Simulation summary

SCAN+rVV10 predicts that Mo$_{5}$Nb$_{2}$Ti (I4/mmm, No. 139) (remark: doubtful) has an energy of mixing from Ti3Mo5 and Nb3Mo5 in the Im-3m structure of -6.749 meV/atom.